Simulation summary

With vdW-DF-cx, we obtain for YGe3O6H3 (R3m) (on the lattice of ScGe3O6H3) an orientationally averaged effective hole mass (harmonic average) of 3.024 m0. With r2SCAN meta-GGA, we obtain for cubic potassium ytterbium bromide (KYbBr<sub>3</sub>) (Pm-3m) (under biaxial strain of +0.75% in the (111) plane) (remark: doubtful) an orientationally averaged effective hole mass (harmonic average) of 1.370 m0. As measured, unstrained ZnO (wurtzite, P63mc) has a hole mass of 0.59 m_e (single value). With HSEsol, we obtain for rock salt ZnO (Fm-3m) (-1.5% uniaxial deformation along [111]) (remark: doubtful) an orientationally averaged effective hole mass (harmonic average) of 0.733 m0. With DFT-LDA, we obtain for hexagonal Te<sub>2</sub>Se (P6<sub>3</sub>mc) (-1.5% uniaxial deformation along [0001]) an orientationally averaged effective hole mass (harmonic average) of 0.271 m0. With DFT (PBEsol), we obtain for MgCdHg2Se4 (P-1) (-1.2% biaxial strain in the (010) plane) an orientationally averaged effective hole mass (harmonic average) of 0.536 m0, a strain energy of 1.201 meV/atom and an average in-plane normal stress (+ tensile, − compressive) of -0.583 GPa. With DFT-LDA, we obtain for orthorhombic TiBaO<sub>3</sub> (remark: doubtful) an orientationally averaged effective hole mass (harmonic average) of 1.181 m0. Calculations on orthorhombic MgCd<sub>4</sub>S<sub>4</sub>Te (Imm2) with TASK (remark: doubtful) yield an orientationally averaged effective hole mass (harmonic average) of 0.595 m0. With r2SCAN-L, we obtain for monoclinic Al<sub>3</sub>In<sub>3</sub>As<sub>4</sub>Sb<sub>2</sub> (Cm) (remark: doubtful: the gap is so narrow that the bands may be inverted) an orientationally averaged effective hole mass (harmonic average) of 0.160 m0. Calculations on trigonal Ga<sub>7</sub>InSe<sub>5</sub>S<sub>3</sub> (P3m1) (pressure: 1.5 GPa) with GLLB-SC yield an orientationally averaged effective hole mass (harmonic average) of 0.381 m0. With DFT (PBEsol), we obtain for tetragonal AlInB<sub>2</sub>As<sub>4</sub> (I-42m) (remark: doubtful: the gap is so narrow that the bands may be inverted) an orientationally averaged effective hole mass (harmonic average) of 0.150 m0. With optB86b-vdW, we obtain for rhombohedral TiSHCl (R3m) an orientationally averaged effective hole mass (harmonic average) of 1.160 m0. With LMBJ, we obtain for tetragonal barium yttrium silver oxide (Ba<sub>2</sub>YAgO<sub>4</sub>) (P4/mmm) an orientationally averaged effective hole mass (harmonic average) of 1.305 m0. Calculations on trigonal Al<sub>6</sub>In<sub>2</sub>P<sub>5</sub>As<sub>3</sub> (P3m1) with DFT-LDA yield an orientationally averaged effective hole mass (harmonic average) of 0.289 m0. Calculations on triclinic Ga<sub>2</sub>HgSSe<sub>3</sub> (P1) with r2SCAN meta-GGA yield an orientationally averaged effective hole mass (harmonic average) of 0.343 m0. Calculations on rhombohedral PtSn<sub>3</sub>S<sub>7</sub>Te (R3m) (+3% uniaxial deformation along [0001]) with r2SCAN meta-GGA yield an orientationally averaged effective hole mass (harmonic average) of 0.893 m0, a strain energy of 6.453 meV/atom and an applied uniaxial stress (σ > 0 for tension) of 2.884 GPa. With GLLB-SC, we obtain for orthorhombic vanadium molybdenum oxide (V<sub>2</sub>MoO<sub>8</sub>) (Cmm2) (+1.5% uniaxial deformation along [100], cell otherwise fixed) an orientationally averaged effective hole mass (harmonic average) of 2.165 m0.